## Ti2HfVN4 (R3m, rhombohedral)
DFT (PBEsol) results
electronic density of states near the Fermi level (within about 0.2 eV): 0.474 states/eV per atom